Calculated properties

* ordered Mg0.5Cd0.5O [Pmmn, #59]: MACE-MPA-0 (machine-learned potential) lowest zone-center optical phonon frequency (negative if imaginary) 88.38 cm^-1
* Pb3Bi2S6 [R-3m]: r²SCAN+rVV10 lowest zone-center optical phonon frequency (negative if imaginary) 22.50 cm^-1
* TaReS3Te [P3m1]: LDA net magnetization 0.00 μ_B/atom
* IrNb [P21/m, #11]: PBEsol+DMFT largest persistent d-electron local moment in the paramagnet 0.058 μ_B, largest equal-time local magnetic moment of any d shell 1.714 μ_B, QP mass enhancement 1.067